When substitutional Si on the Al site in Al1 Mo3 [Pm$\bar{3}$n, no. 223] (Δμ$_i$ ≤ 0 and vacancy E$_f$ ≥ 0 as the only bounds on the rich limits, no limits from other compounds) is calculated with r2SCAN meta-GGA (remark: not checked against measurements), the solution energy (Mo-rich, Si from bulk Si) is -1.33 eV and the solution energy (Al-rich, Si from bulk Si) is -0.30 eV.
When Au on C's site in WC [P-6m2] (rich limits set by the pure elements or spontaneous vacancies, ignoring other compounds) is calculated with PBEsol on r2SCAN geometries (remark: not checked against measurements), the solution energy (W-rich, Au from bulk Au) is 9.27 eV and the solution energy (C-rich, Au from bulk Au) is 9.76 eV.
When substitutional Ge on the Ti site in Si3 Ti5 [P6$_3$/mcm, no. 193] (lowest-energy inequivalent site, rich limits bounded by the elemental phases or spontaneous vacancy formation, competing compounds not considered) is calculated with r2SCAN meta-GGA (remark: not checked against measurements), the solution energy (Ti-rich, Ge from bulk Ge) is 2.35 eV and the solution energy (Si-rich, Ge from bulk Ge) is 1.05 eV.
We ran r2SCAN meta-GGA on an extra Ni atom in amorphous SiBCN with 8% H (charge 0, mean over cells' lowest sites) (remark: not checked against measurements; the glass is a bond-switching model; the guest binds to a flaw of the glass in some cells; the glass settled further in some cells) and found that its solution energy (against bulk Ni) is 0.30 eV and its solution energy (against a free Ni atom) is -4.29 eV.
We ran r2SCAN+rVV10 on one N2 molecule in Zr$_2$Al$_2$O$_7$ in non-crystalline form (energetically preferred site in one glass model, centered 1.53 Å from the nearest atom of the unperturbed network, closest approach N–O at 2.24 Å) (remark: not checked against measurements; a learned potential made the glass; bonds of the glass change; for the intact gas, which may also react with the glass) and found that its solution energy (from the free gas, negative if bound) is 1.82 eV and its zero-point correction to the solution energy is 0.08 eV.
When an extra Ta atom in amorphous Zr41Si11N48 (relaxed from the largest voids, mean over sites) is calculated with RPBE on r2SCAN geometries (remark: not checked against measurements; a learned potential made the glass; the glass settled further at some sites), the solution energy (against bulk Ta) is 0.59 eV.
We ran PBEsol on r2SCAN geometries on substitutional Be on the Ni site in Al1 Ni1 [Pm$\bar{3}$m, no. 221] (Δμ$_i$ ≤ 0 and vacancy E$_f$ ≥ 0 as the only bounds on the rich limits, no limits from other compounds) (remark: not checked against measurements) and found that its solution energy (Ni-rich, Be from bulk Be) is 1.39 eV and its solution energy (Al-rich, Be from bulk Be) is 0.27 eV.
When Br at an interstitial site in Mo1 N1 [Pnma, no. 62] (lowest-energy site, Br referenced to HBr with H$_2$ as by-product) is calculated with r2SCAN+rVV10 on rescaled r2SCAN geometries (remark: not checked against measurements; the defect's cell may have distorted, which slightly raises its energy; the small cell strains the interstitial, raising its energy), the solution energy (without zero-point energy) is 8.41 eV and the solution energy (with zero-point energy from r2SCAN) is 8.44 eV.
When an Mo atom dissolved interstitially in amorphous La$_2$Si$_2$O$_7$ (charge state 0, averaged over the lowest-energy site in each cell) is calculated with r2SCAN+rVV10 on r2SCAN geometries (remark: not checked against measurements; a learned potential made the glass), the solution energy (against bulk Mo) is 3.74 eV and the solution energy (against a free Mo atom) is -2.25 eV.
We ran RPBE on r2SCAN geometries on substitutional Os on the Ni site in Ni2 Si1 [Pnma, no. 62] (lowest-energy inequivalent site, rich limits bounded by the elemental phases or spontaneous vacancy formation, competing compounds not considered) (remark: not checked against measurements) and found that its solution energy (Ni-rich, Os from bulk Os) is 0.67 eV and its solution energy (Si-rich, Os from bulk Os) is -0.10 eV.
We ran PBEsol on r2SCAN geometries on Mo on Pt's site in PtAl2 [Fm-3m] (rich limits set by the pure elements or spontaneous vacancies, ignoring other compounds) (remark: not checked against measurements) and found that its solution energy (Pt-rich, Mo from bulk Mo) is 4.44 eV and its solution energy (Al-rich, Mo from bulk Mo) is 1.84 eV.
We ran PBEsol on r2SCAN geometries on an extra Sn atom in OSG (SiCOH) with a methyl group on every Si (charge state 0, averaged over the lowest-energy site in each cell) (remark: not checked against measurements; the glass is a bond-switching model) and found that its solution energy (against bulk Sn) is 2.31 eV and its solution energy (against a free Sn atom) is -1.25 eV.
We ran PBEsol on r2SCAN geometries on a single Co impurity in phosphosilicate glass at 1 P : 8 Si (net charge +3, Fermi energy at midgap, cell average over ground-state sites) (remark: not checked against measurements; the glass is a bond-switching model; charge or spin leaves the guest in some cells; an electronic state is unsure) and found that its solution energy (against bulk Co) is 8.03 eV and its solution energy (against a free Co atom) is 2.21 eV.
We ran optB86b-vdW on r2SCAN geometries on substitutional Zn on the Au site in Al2 Au1 [Fm$\bar{3}$m, no. 225] (Δμ$_i$ ≤ 0 and vacancy E$_f$ ≥ 0 as the only bounds on the rich limits, no limits from other compounds) (remark: not checked against measurements) and found that its solution energy (Au-rich, Zn from bulk Zn) is 1.43 eV and its solution energy (Al-rich, Zn from bulk Zn) is 0.11 eV.
When an Ir atom dissolved interstitially in amorphous CaMgSi$_2$O$_6$ (net charge +3, Fermi energy at midgap, cell average over ground-state sites) is calculated with PBEsol on r2SCAN geometries (remark: not checked against measurements; a learned potential made the glass), the solution energy (against bulk Ir) is 4.83 eV and the solution energy (against a free Ir atom) is -3.54 eV.
We ran r2SCAN+rVV10 on one Xe atom in amorphous GeS2 (at one cell's lowest site, centred 2.87 Å from the nearest atom of the undisturbed glass, closest contact Xe to S 3.55 Å) (remark: not checked against measurements; a learned potential made the glass) and found that its solution energy (from the free gas, negative if bound) is -0.01 eV and its zero-point correction to the solution energy is 0.01 eV.
We ran PBEsol on r2SCAN geometries on Rh at an interstitial site in B2 Zr1 [P6/mmm, no. 191] (remark: not checked against measurements; may not be converged with the cell's size; it pushes an atom of B off its site) and found that its solution energy (against bulk Rh) is 7.67 eV.
We ran r2SCAN meta-GGA on substitutional Sn on the C site in C1 Hf1 [Fm$\bar{3}$m, no. 225] (Δμ$_i$ ≤ 0 and vacancy E$_f$ ≥ 0 as the only bounds on the rich limits, no limits from other compounds) (remark: not checked against measurements) and found that its solution energy (Hf-rich, Sn from bulk Sn) is 5.53 eV and its solution energy (C-rich, Sn from bulk Sn) is 6.97 eV.
We ran r2SCAN meta-GGA on substitutional Au on the N site in N1 Nb2 [P$\bar{3}$1m, no. 162] (most stable of the symmetry-inequivalent sites) (remark: not checked against measurements) and found that its solution energy (against bulk Au and N2) is 8.07 eV.
We ran DD-PBE0 on r2SCAN geometries on a single Ca impurity in phosphosilicate glass at 1 P : 8 Si (net charge +1, Fermi energy at midgap, cell average over ground-state sites) (remark: not checked against measurements; the glass is a bond-switching model; charge or spin leaves the guest in some cells) and found that its solution energy (against a free Ca atom) is -3.57 eV.
When one HF molecule in SiO$_2$ (amorphous, ordinary density, from bond switching) (energetically preferred site in one glass model, centered 2.49 Å from the nearest atom of the unperturbed network, closest approach H–O at 1.62 Å) is calculated with r2SCAN+rVV10 (remark: not checked against measurements; the glass is a bond-switching model), the solution energy (from the free gas, negative if bound) is -0.59 eV and the zero-point correction to the solution energy is 0.07 eV.
We ran RPBE on rescaled r2SCAN geometries on interstitial F in V [Im-3m] (most stable site, F next to 6 V, F taken from F2 gas) (remark: not checked against measurements; run without spin, though r2SCAN would give the crystal moments) and found that its solution energy (without zero-point energy) is -1.59 eV and its solution energy (with zero-point energy from r2SCAN) is -1.55 eV.
We ran DD-PBE0 on r2SCAN geometries on an extra Ir atom in OSG (SiCOH) with a methyl group on every Si (net charge -1, Fermi energy at midgap, cell average over ground-state sites) (remark: not checked against measurements; the glass is a bond-switching model) and found that its solution energy (against a free Ir atom) is -0.79 eV.
We ran r2SCAN meta-GGA on substitutional Ga on the Nb site in B2 Nb1 [P6/mmm, no. 191] (remark: not checked against measurements; the ideal crystal is unstable in this method) and found that its solution energy (against bulk Ga and bulk Nb) is 4.44 eV.
We ran r2SCAN+rVV10 on r2SCAN geometries on an extra Ni atom in amorphous Zn2SiO4 (charge +3, Fermi level at mid-gap, mean over cells' lowest sites) (remark: not checked against measurements; a learned potential made the glass) and found that its solution energy (against bulk Ni) is 1.21 eV and its solution energy (against a free Ni atom) is -3.64 eV.
When substitutional Zr on the Si site in Rh1 Si1 [Pnma, no. 62] (Δμ$_i$ ≤ 0 and vacancy E$_f$ ≥ 0 as the only bounds on the rich limits, no limits from other compounds) is calculated with PBEsol on r2SCAN geometries (remark: not checked against measurements), the solution energy (Rh-rich, Zr from bulk Zr) is -0.02 eV and the solution energy (Si-rich, Zr from bulk Zr) is 1.75 eV.
When one N2 molecule in MgAl$_2$O$_4$ in non-crystalline form (energetically preferred site in one glass model, centered 2.54 Å from the nearest atom of the unperturbed network, closest approach N–Mg at 2.45 Å) is calculated with r2SCAN+rVV10 (remark: not checked against measurements; a learned potential made the glass), the solution energy (from the free gas, negative if bound) is 0.47 eV and the zero-point correction to the solution energy is 0.07 eV.
When one H2O molecule in GeSe$_2$ in non-crystalline form (energetically preferred site in one glass model, centered 2.98 Å from the nearest atom of the unperturbed network, closest approach H–Se at 2.59 Å) is calculated with PBE0-D3(BJ) on r2SCAN+rVV10 geometries (remark: not checked against measurements; a learned potential made the glass), the solution energy (from the free gas, negative if bound) is -0.45 eV.
When substitutional Re on the Ta site in C1 Ta2 [P$\bar{3}$m1, no. 164] (Δμ$_i$ ≤ 0 and vacancy E$_f$ ≥ 0 as the only bounds on the rich limits, no limits from other compounds) is calculated with optB86b-vdW on r2SCAN geometries (remark: not checked against measurements), the solution energy (Ta-rich, Re from bulk Re) is 1.17 eV and the solution energy (C-rich, Re from bulk Re) is 0.17 eV.
We ran optB86b-vdW on r2SCAN geometries on substitutional In on the Ru site in Al3 Ru2 [I4/mmm, no. 139] (remark: not checked against measurements) and found that its solution energy (against bulk In and bulk Ru) is 2.49 eV.
When an extra Ge atom in amorphous Ru80P20 (relaxed from the largest voids, mean over sites) is calculated with r2SCAN meta-GGA (remark: not checked against measurements; a learned potential made the glass), the solution energy (against bulk Ge) is 0.25 eV.
We ran PBEsol on r2SCAN geometries on an extra In atom in amorphous Y2O3 (charge 0, mean over cells' lowest sites) (remark: not checked against measurements; a learned potential made the glass) and found that its solution energy (against bulk In) is 1.63 eV and its solution energy (against a free In atom) is -1.09 eV.